## Cd₂ZnS₃ (100) surface in Imm2
r2SCAN+rVV10 results
ionization energy: 6.26 eV

## Ga₄SnSe₈ in R3m
HSEsol results
formation energy: -0.52 eV/atom